Calculated properties

Crystal & Symmetry & System & Method & Result \\
\hline
rhombohedral intermetallic CuSnBi & R-3m & with the lattice vectors of NiSnBi & r²SCAN+rVV10 & mean density of states in a window of roughly ±0.2 eV centred on E$_{F}$ 0.400 states/eV per atom \\
FeCoPd6 & P4/mmm & -2.25% biaxial strain in the (001) plane & GGA-PBEsol & mean density of states in a window of roughly ±0.2 eV centred on E$_{F}$ 1.291 states/eV per atom; spin polarisation in the vicinity of the Fermi level -63.24 %; largest local spin magnetic moment μ$_{spin}$ 3.178 μ_B; MAE (positive for easy axis) 0.011 meV per atom; volumetric magnetocrystalline anisotropy K$_{mc}$ (positive for easy axis, negative for easy plane) 0.126 MJ/m³; m$_{L}$ (most magnetic element) 0.074 μ_B \\